## WPtAg [P4/nmm, tetragonal]
HSE06 hybrid DFT results
bulk modulus B_0: 190 GPa

## SrAu2Al3 [P6/mmm, hexagonal]
PET-OMAD-S (machine-learned potential) results
bulk modulus B_0: 84 GPa

## NaLa2RbTe4 [P2/m, monoclinic]
B3LYP results
bulk modulus B_0: 24 GPa

## BaCuIn3 [Pm-3m, cubic]
DFT (PBEsol) results
bulk modulus B_0: 44 GPa